With r²SCAN+rVV10, we obtain for the reaction Hf(OiPr)4 → Hf(OiPr)3* + OiPr* (Hf(OiPr)4 = tetraisopropoxohafnium) on bare Pt(111) (1.67 nm² cell) (remark: the saddle may be that of another motion) a Hf–O separation at the saddle point for the bond that breaks of 3.16 Å and a lower limit on the imaginary-mode wavenumber at the TS of 26 cm^-1.
Calculations on the reaction HfCp(NMe2)3 → Hf(C5H5)(NMe2)2* + NMe2* (with further changes of bonds; HfCp(NMe2)3 = (cyclopentadienyl)tris(dimethylamido)hafnium) on amorphous InGaZnO4 with 6.9 OH per nm² (1.16 nm² cell) with r²SCAN+rVV10 (remark: crowded by its periodic images; one patch of a glass that a learned potential made; the slab has a lower form) yield a Hf–O separation at the saddle point for the bond that forms of 2.08 Å, a N–Ga separation at the saddle point for the bond that forms of 2.02 Å, a Hf–N separation at the saddle point for the bond that breaks of 3.73 Å and a lower limit on the imaginary-mode wavenumber at the TS of 478 cm^-1.